Formula; Method; Work per unit area to separate the interface into two free surfaces [J/m²]; Minimum interfacial distance [angstrom]; Interface dipole barrier [eV]
γ-Li₃PO₄(100) on orthorhombic MgSiN₂(120); r²SCAN+rVV10; 2.05; 1.83; -2.03
cubic ZnS(100) on cubic MnSe(100); r²SCAN+rVV10; 0.954; 2.64; 0.271
orthorhombic CaCl₂(100) on hexagonal MoS₂(0001); r²SCAN+rVV10; 0.140; 3.32; 0.561
cubic NaF(100) on tetragonal Rb₂HgO₂(001); r²SCAN+rVV10; 0.222; 2.80; 0.527